DFT results

We ran DFT (PBEsol) on cubic HfSn in P213, No. 198 and found that its magnetic moment is 0.00 μ_B/atom. When monoclinic thallium antimony sulfide in C2/c, No. 15 is calculated with DFT (PBE), the magnetic moment is 0.00 μ_B/atom.